compound; case; functional; remark; ΔE_B(Ge 2p) relative to the perfect crystal [eV]
germanium; substitutional N, at the measured lattice, charge +1, atom: Ge with 1 N at 2.12 Å and 3 Ge at 2.51 Å, 2.1 Å from the defect; HSE06 ΔSCF on r2SCAN geometries; "such values missed their lab check; one k-point can split like atoms by about 0.3 eV"; 0.90